Simulation summary

Calculations on Pd2Ir2Zr in Cmmm, #65 with the RPA on the rivals' mixture (on r²SCAN's orbitals) yield a RPA energy relative to competing phases of 24 meV per atom.

With r2SCAN meta-GGA, we obtain for In2Ni3Si2 in P21/m, #11 an elastic shear modulus of 34 GPa and a Young's modulus E of 90 GPa.